Computed values

Formula, Symmetry, Method, Bulk modulus [GPa]
Ti2V2C3N, R-3m, PBEsol, 306
Ba2TiSnO6, Fm-3m, PBEsol, 166